Simulation summary

r²SCAN+U predicts that Mg2MnWO6 (R3) has a heat capacity per unit mass at constant volume and 298 K of 0.488 J/(g K). HSE06 + SOC gives electrons in Ag₂BiScS₄ (P2/m) a max. power factor/τ (T = 300 K) of 14 ×10¹⁰ W/(m K² s), a max. power factor/τ (T = 600 K) of 40 ×10¹⁰ W/(m K² s) and a max. power factor/τ (T = 900 K) of 60 ×10¹⁰ W/(m K² s).